Simulation summary

Au2Ga2P2SbAs (space group P2); DFT (LDA); near-Fermi-level density of states (DOS, window half-width ≈ 0.2 eV) 0.315 states/eV per atom